Calculated properties

We ran r²SCAN on NaNbO2 [P63/mmc] and found that its calculated Kane energy E_P of the lowest direct interband transition is 2.84 eV. We ran r²SCAN, of the electrons alone, at long wavelengths on monoclinic SmY2Ta3O12 [P2/c, No. 13] and found that its birefringence is 0.093 and its refractive index is 2.077. When monoclinic ordered Zr0.5Ti0.5O2 [C2, No. 5] is calculated with r²SCAN, the ρ is 4.34 g/cc, the decomposition energy (negative if stable) is 53 meV atom⁻¹ and the crystal binding energy relative to isolated atoms is 7.10 eV/atom. Measurements on Zr0.5Ti0.5O2 (orthorhombic, Pbcn) find a density of 5.15 g/cm³ (theoretical density from unit cell). When orthorhombic ThV4O12 (101) [Pbcn, No. 60] is calculated with r²SCAN, the surface energy σ is 0.40 J/m^2. When cubic AcP [Fm-3m, No. 225] is calculated with r²SCAN, the formation energy per atom is -1.75 eV/atom. We ran r²SCAN on the (112) surface of Mn3Co4Ge [I4/mmm] and found that its surface energy σ is 2.17 J/m^2. When monoclinic SnBi6Sb2Se [C2, No. 5] is calculated with r²SCAN+rVV10, the volume is 32.6 Å³/atom. We ran r²SCAN on monoclinic KNa5(PO4)2 [P2_1, No. 4] and found that its net magnetic moment μ is 0.00 μB per atom. When orthorhombic MgCoB4 [Cmmm, No. 65] is calculated with r²SCAN, the formation energy per atom is -0.23 eV/atom. We ran r²SCAN on the (100) surface of DyScS3 [Pnma] and found that its surface energy σ is 0.86 J/m^2. We ran DD-RSH-CAM with spin-orbit coupling on monoclinic Ag2CdSiTe2Se2 [C2, No. 5] and found that its calculated E_gap is 1.46 eV. When rhombohedral NaLuO2 [R-3m, No. 166] is calculated with r²SCAN, the formation energy per atom is -3.06 eV/atom. We ran r²SCAN on SrCdO2 [R-3m] and found that its formation energy per atom is -2.11 eV/atom. When monoclinic KBaTiNbO6 [Pm, No. 6] is calculated with HSE06, the calculated minimum direct energy gap is 3.53 eV and the calculated band-gap energy (incl. SOC) is 3.52 eV. When AgAlSeS [Cc] is calculated with full matrix elements in PBEsol, on HSE06's bands, the hole mobility calculated with full matrix elements is 14 cm²/Vs. We ran r²SCAN on the (0001) surface of NaGaSnP2 [P63mc] and found that its surface energy σ is 0.55 J/m^2. When KFeS2 [C2/c] is calculated with r²SCAN, the shear modulus G is 15 GPa and the Young's modulus is 38 GPa. When orthorhombic AlNbO3 [Pmn2_1, No. 31] is calculated with HSE06, the calculated minimum direct energy gap is 2.22 eV. We ran G₀W₀@r²SCAN (with r²SCAN's spin-orbit coupling added) on ZnGeN2 [Pmc21] and found that its smallest direct bandgap in single-shot GW (G₀W₀) with spin–orbit effects is 2.93 eV and its calculated offset of the smallest direct gap above the band gap in G0W0 with SOC is 0.00 eV. We ran strained cells' levels (r²SCAN, without spin-orbit coupling) on monoclinic ZnSb2 [P2_1/c, No. 14] (temperature: 300, bands: hse06, carriers: holes, doping: 19) and found that its hole deformation potential Ξ_h is 2.8 eV. When orthorhombic SrSnO3 [Cmcm, No. 63] is calculated with HSE06, the calculated E_gap is 4.20 eV. In the lab, SrSnO3 (orthorhombic perovskite, Pnma) shows a band gap of 4.27 eV (indirect). When orthorhombic Hf3BN2 [Immm, No. 71] is calculated with r²SCAN, the shear modulus G is 181 GPa and the Young's modulus is 434 GPa. When triclinic Ga2Al3SI9 [P1, No. 1] is calculated with HSE06, the calculated E_gap is 4.15 eV. When NaIrSe2 [P-3m1] (temperature: 300) is calculated with PET-OMat, anharmonic (SCPH), on a structure that the potential relaxed and DFT didn't, the lowest static mode wavenumber in the superlattice at 300 K from SCPH using a machine-learned force field is 27 cm-1, the lowest static phonon frequency among unit-cell-doubling modes at 300 K from SCPH using a machine-learning interatomic potential is 27 cm-1, the static frequency of the lowest Γ-point optical phonon, if polar, at 300 K from SCPH with a machine-learned potential is 105 cm-1, the σ^A (300 K, SCPH, MLIP, incl. zero-point motion) is 0.19, the SCPH phonon free energy at 300 K using a machine learning interatomic potential is -24.6 meV atom⁻¹ and the dynamical stabilization temperature (SCPH, machine-learned potential) is 0.0 K. We ran r²SCAN on tetragonal HfTa7Ge8As7Se [P4mm, No. 99] and found that its formation energy per atom is -0.44 eV/atom. When cubic La4InS3 [Pm-3m, No. 221] is calculated with r²SCAN, the calculated E_gap is 0.00 eV. When monoclinic In2WO4 [Cm, No. 8] (non-spin-polarized) is calculated with r²SCAN, the formation energy per atom is -1.69 eV/atom. We ran Boltzmann equation in the hybrid HSE06 on monoclinic WMoGe2As2 [Cm, No. 8] (temperature: 300) (remark: without scattering by electrons) and found that its orientation-averaged phonon thermal conductivity at 300 K calculated with the HSE06 hybrid functional is 20.9 W/m·K, its smallest eigenvalue of κ_lat (HSE06, phonon BTE, T = 300 K) is 18.83 W/m·K and its lattice thermal conductivity anisotropy ratio κ_max/κ_min at 300 K (BTE, HSE06) is 1.17. We ran r²SCAN on tetragonal Ta2WRe [P4/nmm, No. 129] and found that its volume is 16.5 Å³/atom. We ran r²SCAN on the (001) surface of BaSr3Cu2O6 [Pmm2] and found that its surface energy σ is 0.49 J/m^2. We ran Meep, on r²SCAN on monoclinic Ta2W2FeB4 [C2/m, No. 12] and found that its photomask dense-line image contrast is 95.8 % and its mask-induced best-focus difference between two pitches is 5.7 nm. We ran r²SCAN on the (0001) surface of CaY4ReIr2AlH24 [R3m] (remark: may be polar) and found that its surface energy σ is 1.06 J/m^2.